- orthorhombic In2S2Te (space group No. 71): r2SCAN density of states within about 0.2 eV of the Fermi energy 0.207 states/eV per atom
- Pb2AlNbO6 (space group Fm-3m): G0W0+BSE RI at 589 nm (incl. excitons) 2.846